| Formula | Case | Method | Remark | Change in the mean core-level separation Eb(O 1s) − Eb(Ga 2p) compared with the β-Ga2O3 crystal [eV] | Change in the mean O 1s − Zn 2p binding energy difference relative to crystalline ZnO [eV] |
|---|---|---|---|---|---|
| a-GaZnO (Ga:Zn = 5:1) | defect-free, quenched sample 8 | r2SCAN ΔSCF | such values missed their lab check; a learned potential made the glass | -0.09 | -0.03 |